DFT results

r2SCAN+rVV10 predicts that Sc substitutional at the S site of freestanding single-layer 2H-MoS2 has a thermodynamically stable charge state with the Fermi level at mid-gap of 0.00 e.
HSE06 gives interstitial O near the interface of SiO2 on the polar faces of 4H-SiC (4.6 Å into the 4H-SiC from interface 1, the Si face, (0001), of 4H-SiC against SiO2, bonded to 1 C + 1 Si at charge 0, bonded to 3 Si at charge -2) (remark: one site in one model; a charge may be bound only by the small cell) a net magnetic moment (spin only) in charge state -1 of 1 μB, a distance from the O atom to its nearest bonded neighbor, C, in the -1 charge state of 1.400 Å, a net atomic charge on the O atom from IAO population analysis, charge state -1 of -0.69 e and a largest atomic Hirshfeld spin population, on Si, charge state -1 of 0.15 μB.
LDA predicts that ZrO2:Ca,W (3.12 and 3.12 cat%, respectively) in the monoclinic P21/c phase (zero pressure, one Zr30CaWO64 SQS) (remark: not checked against measurements) has an energy relative to the polar o-phase (Pca2_1) of -35.2 meV per formula unit.
HSE06 ΔSCF on r2SCAN+rVV10 geometries gives an N atom (bonded to 2 H and C, and to Hf of the surface; donating an H bond to O) of intact adsorbed tBuNH2 on hydroxylated (-111) surface of monoclinic HfO2 with 2.3 terminal and 2.3 bridging OH groups per nm² (surface concentration Γ = 0.76 nm⁻²) (remark: its lab check passed, but had no case like this) a N 1s core ionization energy (relative to the vacuum level of the surface with no adsorbate, calibrated using one experimental peak) of 404.24 eV.